DFT results

DFT-r2SCAN run on Sr2ScAlO5 in Ima2 finished: high-frequency dielectric constant ε∞ = 3.50, ionic dielectric constant = 12.9, refractive index n = 1.87, linear birefringence = 0.082, R (below Eg) = 0.092, electronic polarisability = 13.4 Å³ per formula unit
DFT-r2SCAN run on cadmium pyrotantalate in #227 finished: high-frequency dielectric constant ε∞ = 5.15, ionic dielectric constant = 114, refractive index n = 2.27, linear birefringence = 0.000, R (below Eg) = 0.151, electronic polarisability = 19.4 Å³ per formula unit
r2SCAN and r2SCAN+rVV10 run on ZnMgTe2 in #122 finished: high-frequency dielectric constant ε∞ = 6.21, ionic dielectric constant = 2.46, refractive index n = 2.49, linear birefringence = 0.015, R (below Eg) = 0.182, electronic polarisability = 18.6 Å³ per formula unit
DFT-HSE06 run on Ti2CaO5 in #5 finished: high-frequency dielectric constant ε∞ = 4.47, refractive index n = 2.11, linear birefringence = 0.127, R (below Eg) = 0.128, electronic polarisability = 12.2 Å³ per formula unit